DFT results

| crystal | system | theory | remark | result |
|---|---|---|---|---|
| aniline adsorbed on bare θ-TaN(0001), ending in Ta | 1.12 intact molecules per nm² | vdW-DF2 | the surface is metastable, as it has a lower form | shortest bond from adsorbate C to surface Ta 2.20 Å |
| adsorbed CF2 on bare Ta(110) | 0.81 intact molecules per nm² | r2SCAN+rVV10 | at best metastable, as a reacted form is lower in r2SCAN+rVV10 | shortest bond from adsorbate C to surface Ta 2.08 Å; shortest bond from adsorbate F to surface Ta 2.26 Å; largest change in C-F bond length on adsorption 0.154 Å |
| CH2N(ads) on TaSi2(10-12) with Si termination | - | rev-vdW-DF2 | the surface itself rearranges | shortest bond from adsorbate C to surface Ta 2.35 Å; shortest bond from adsorbate N to surface Si 1.81 Å; shortest bond from adsorbate N to surface Ta 2.18 Å; C-H bond length within the adsorbate 1.10 Å; C-N bond length within the adsorbate 1.40 Å |
| TMA on the clean TaC(100) surface | 0.78 intact molecules per nm² | r2SCAN+rVV10 | - | shortest bond from adsorbate C to surface Ta 2.58 Å; shortest bond from adsorbate Al to surface C 2.04 Å; largest change in Al-C bond length on adsorption 0.084 Å |
| CHC(ads) on Al3Ta(110) with Al termination | - | rev-vdW-DF2 | - | shortest bond from adsorbate C to surface Ta 2.02 Å; shortest bond from adsorbate C to surface Al 2.09 Å; C-C bond length within the adsorbate 1.36 Å; C-H bond length within the adsorbate 1.09 Å |